Simulation summary

- Mg6PdBi2 [P-62m]: r2SCAN mean interband ε2 from 800 to 2500 nm 20